Simulation summary

chalcopyrite AgInSe2 (I-42d)
functional: r2SCAN+rVV10
enthalpy of formation: -0.50 eV per atom
experiment: formation enthalpy = -241.8 kJ/mol

MgNbBr6 (P-31c)
functional: DFT-HSE06
calculated VBM–CBM gap: 1.32 eV